Simulation summary

| Compound | Symmetry | Theory | Remark | Result |
|---|---|---|---|---|
| SnSb2Te4 | R-3m | r²SCAN with spin–orbit coupling | The undoped crystal's own electrons and holes change the coefficient by 10 μV/K or more up to 10¹⁸ per cm³ at 300 K, up to 10¹⁹ at 600 K and up to 10²⁰ at 900 K, and the second set's often at heavier doping and lower temperature too. Those values hang on the gap, and on giving electrons and holes the same relaxation time. r2SCAN usually makes a gap too narrow. HSE06 gives these bands a gap of 0.12 eV | S (undoped, τ ∝ 1/DOS, 300 K) 15 μV/K; S (undoped, τ ∝ 1/DOS, 600 K) 10 μV/K; S (undoped, τ ∝ 1/DOS, 900 K) 10 μV/K |
| AsTeSe3 | P21/m | HSE06 with spin–orbit coupling | - | S (undoped, τ ∝ 1/DOS, 300 K) -1 μV/K; S (undoped, τ ∝ 1/DOS, 600 K) 2 μV/K; S (undoped, τ ∝ 1/DOS, 900 K) 6 μV/K |
| sulphotsumoite (Bi3Te2S) | - | r²SCAN with spin–orbit coupling | The undoped crystal's own electrons and holes change the coefficient by 10 μV/K or more up to 10¹⁹ per cm³ at 300 K, up to 10²⁰ at 600 K and up to 10²⁰ at 900 K, and the second set's often at heavier doping and lower temperature too. Those values hang on the gap, and on giving electrons and holes the same relaxation time. r2SCAN usually makes a gap too narrow. HSE06 gives these bands a gap of 0.04 eV | S (undoped, τ ∝ 1/DOS, 900 K) 35 μV/K |
| AgCuIn2Se4 | I-4 | HSE06 with spin–orbit coupling | - | S (undoped, τ ∝ 1/DOS, 600 K) -626 μV/K; S (undoped, τ ∝ 1/DOS, 900 K) -405 μV/K |
| cubic TiFe2Si | Fm-3m | HSE06 with spin–orbit coupling | - | S (undoped, τ ∝ 1/DOS, 900 K) 888 μV/K |
| rhombohedral Ga7Cs | R-3m | HSE06 with spin–orbit coupling | - | S (undoped, τ ∝ 1/DOS, 300 K) 43 μV/K |
| Mo3Te2S4 | P3m1 | HSE06 with spin–orbit coupling | - | S (undoped, τ ∝ 1/DOS, 300 K) -8 μV/K |
| monoclinic Cd2Ba3Sb4 | C2/m | r²SCAN with spin–orbit coupling | The undoped crystal's own electrons and holes change the coefficient by 10 μV/K or more up to 10²⁰ per cm³ at 300 K, up to 10²⁰ at 600 K and up to 10²¹ at 900 K, and the second set's often at heavier doping and lower temperature too. Those values, of which some even have their sign reversed, hang on the overlap, and on giving electrons and holes the same relaxation time. r2SCAN can close a real gap. HSE06 gives these bands no gap | S (undoped, τ ∝ 1/DOS, 300 K) -20 μV/K |
| hexagonal In4Se3S | P6_3mc | HSE06 with spin–orbit coupling | - | S (undoped, τ ∝ 1/DOS, 600 K) -1008 μV/K |
| tetragonal hafnium silicon telluride (HfSiTe) | P4/nmm | r²SCAN with spin–orbit coupling | The undoped crystal's own electrons and holes change the coefficient by 10 μV/K or more up to 10²¹ per cm³ at 300 K, up to 10²¹ at 600 K and up to 10²¹ at 900 K, and the second set's often at heavier doping and lower temperature too. Those values, of which some even have their sign reversed, hang on the overlap, and on giving electrons and holes the same relaxation time. r2SCAN can close a real gap. HSE06 gives these bands no gap | S (undoped, τ ∝ 1/DOS, 300 K) 4 μV/K; S (undoped, τ ∝ 1/DOS, 600 K) 6 μV/K; S (undoped, τ ∝ 1/DOS, 900 K) 9 μV/K |
| hexagonal CuY3GeS7 | P6_3 | r²SCAN with spin–orbit coupling | - | S (undoped, τ ∝ 1/DOS, 900 K) -768 μV/K |
| LaBiOS2 | P4/nmm | HSE06 with spin–orbit coupling | - | S (undoped, τ ∝ 1/DOS, 300 K) -541 μV/K |